Calculated properties

Task: estimate the r2SCAN+rVV10 result for silicon incorporated on the oxygen sublattice (site 1 of 3) in Ta<sub>2</sub>O<sub>5</sub> (Pmmn, No. 59) (10% Si-doped) (remark: doubtful: the moment doesn't fit the electron count, so bands are partly filled on this k-mesh).
Answer: total magnetization of the cell 0.857 Bohr magnetons and largest on-site spin moment 0.200 Bohr magnetons

Task: estimate the r2SCAN+SOC result for NbWMo<sub>2</sub> (Fm-3m, No. 225).
Answer: DOS near E<sub>F</sub> (about ±0.4 eV) 0.463 states/eV per atom

Q: What does PET-MAD-S 1.6 (machine-learned potential) give for the RaFAt (100) surface (P4/nmm, No. 129) (film thickness 9.6 Å)?
A: The surface energy is 0.38 J m-2.

Task: estimate the DFT-r2SCAN result for a neutral vacancy on the hafnium sublattice in Hf<sub>3</sub>RhCo<sub>2</sub>Al<sub>3</sub> (P31m, No. 157) (27-atom supercell).
Answer: DOS near E<sub>F</sub> (about ±0.4 eV) 0.656 states/eV per atom

Task: estimate the DFT-HSE06 result for the Zn<sub>2</sub>SeTe (010) surface (Cm, No. 8) (film thickness 8.3 Å).
Answer: CBM depth below vacuum 3.27 eV

Task: estimate the optB88-vdW result for a neutral vacancy on the tellurium sublattice in Cu<sub>2</sub>Te (C2/m, No. 12) (24-atom supercell).
Answer: DOS near E<sub>F</sub> (about ±0.4 eV) 0.283 states/eV per atom

Task: estimate the DFT-r2SCAN result for the Te (0001) surface (P3<sub>1</sub>21, No. 152) (film thickness 4.0 Å).
Answer: surface energy 0.38 J m-2

Q: What does DFT (LDA) give for CrZnSF<sub>5</sub> (P1, No. 1)?
A: The calculated largest energy gap near the Fermi level is 0.926 eV and the calculated E<sub>LUMO</sub> − E<sub>HOMO</sub> is 0.926 eV.

Q: What does DFT-r2SCAN give for the La<sub>2</sub>Pd<sub>2</sub>Te (100) surface (P4/mbm, No. 127) (film thickness 7.8 Å)?
A: The DOS near E<sub>F</sub> (about ±0.2 eV) is 0.583 states/eV per atom.

Task: estimate the GFN1-xTB (tight binding) result for Ge3Si (R3m).
Answer: calculated largest energy gap near the Fermi level 0.210 eV and calculated E<sub>LUMO</sub> − E<sub>HOMO</sub> 0.210 eV

Task: estimate the DFT-r2SCAN result for a neutral vacancy on the oxygen sublattice (site 1 of 4) in BaThP<sub>2</sub>O<sub>8</sub> (C2/c, No. 15) (relative to the pure elements, supercell of 48 atoms).
Answer: energy of formation 4.92 eV

Q: What does DFT-HSE06 give for the CoPt<sub>8</sub> (100) surface (I4/mmm, No. 139) (film thickness 12.4 Å)?
A: The calculated band gap is 0.00 eV.

Task: estimate the DFT-r2SCAN result for AgIn<sub>12</sub>Bi<sub>6</sub> (R-3, No. 148).
Answer: DOS near E<sub>F</sub> (about ±0.4 eV) 0.466 states/eV per atom

Task: estimate the PET-MAD-S 1.6 (machine-learned potential) result for Ta<sub>3</sub>Ag<sub>2</sub> (I4/mmm, No. 139).
Answer: elastic modulus C<sub>44</sub> 68.11 GPa, VRH Poisson's ratio 0.352, isotropic aggregate V<sub>P</sub> 3.844 km/s, polycrystalline transverse sound velocity 1.837 km/s and Debye temperature from elastic wave velocities 236.8 K

Q: What does DFT-PBEsol give for Mo substituting for Ga in Ga2Te5 (I4/m) (1 in 8)?
A: The substitution energy E<sub>sub</sub> is 2.79 eV.

Q: What does optB88-vdW give for Ba<sub>2</sub>SrAg<sub>6</sub> (P-31m, No. 162)?
A: The DOS near E<sub>F</sub> (about ±0.4 eV) is 0.403 states/eV per atom.